formula & system & method & remark & NQCC C_Q for Ga-71 [MHz] \\
\hline
Ga-Zn-O in the amorphous phase (Ga:Zn at. ratio 5:1) & Ga atom (bonded to 4 O at 1.84 Å), non-defective cell, melt-quench realization 5 & r²SCAN with semicore states & such values missed their lab check; a learned potential made the glass & -19.8 \\